With DFT (LDA), we obtain for CGe$_3$Si$_2$ in Imm2 a length of lattice vector a of 3.647 Å, a length of lattice vector b of 10.91 Å, a c of 5.159 Å, a theoretical density of 4.628 g/cm3, an average nearest-neighbor distance ⟨d$_{NN}$⟩ of 2.069 Å and a distance from carbon to the closest atom in its first coordination shell of 1.874 Å.

Calculations on HfZrGe2O8 in I-4 (-1.5% uniaxial strain along [001]) with DFT-PBEsol yield a length of lattice vector a of 4.877 Å, a c of 10.35 Å, a theoretical density of 7.326 g/cm3, an average nearest-neighbor distance ⟨d$_{NN}$⟩ of 1.839 Å, a distance from zirconium to the closest atom in its first coordination shell of 2.142 Å and a d$_{max}$ from Zr to its first coordination shell of 2.234 Å.

With DFT-PBEsol, we obtain for C$_3$NbTaTi in P3m1 a length of lattice vector a of 3.114 Å, a c of 7.598 Å, a theoretical density of 9.313 g/cm3 and an average nearest-neighbor distance ⟨d$_{NN}$⟩ of 2.189 Å.

Calculations on iridium oxide (IrO$_2$) in Pa$\bar{3}$ with DFT-PBEsol yield a length of lattice vector a of 4.863 Å, a theoretical density of 12.95 g/cm3, an average nearest-neighbor distance ⟨d$_{NN}$⟩ of 1.990 Å, a distance from iridium to the closest atom in its first coordination shell of 1.990 Å and a d$_{max}$ from Ir to its first coordination shell of 1.990 Å. Experiment gives IrO2 (P42/mnm) a density of 11.7 g/cm³.